Calculated properties

InAl3C3 (#187), As_C (4-fold site), site fraction 1/12 by SCAN → DOS near EF (about ±0.4 eV) 0.209 states/eV per atom